Formula, Case, Theory, Remark, Force pulling the HfCl4 back (at 287.03 fs) [eV/Å]
"a-HfO2, initially bare, with O swapped for 2 Cl at 2.5 nm⁻²", "recoil ejection of HfCl4 from the surface, Hf at z_top − 2.38 Å (z_top = highest atom), HfCl4 kicked as one unit along the outward normal with its shared ligands, bonded to the surface via 2 Hf-O and 4 Cl-Hf, A = 1.19 nm², T = 0 K, 12.88 eV recoil, single trajectory", r²SCAN molecular dynamics, "may be off, as the trajectory didn't conserve energy well; a learned potential made the glass", 0.16